Calculated properties

Formula	System	Functional	Remark	298 K reaction entropy at 1 bar [J/(mol K)]	ZPE correction to ΔH_rxn [kJ mol⁻¹]
gas-phase reaction HfCl4 + HOSiH2OSiH2OH → Hf(OSiH2OSiH2OH)Cl3 + HCl	second reactant: a molecular model of a pair of neighbouring silanols; surface modeled: silica	ωB97X-D3(BJ)	the new group bends back onto the metal, which a surface may not allow	-36.5	-7.9
the gas-phase abstraction PtF6 + SiH3 → PtF5 + SiH3F	-	ωB97X-D3(BJ)	-	23.1	7.3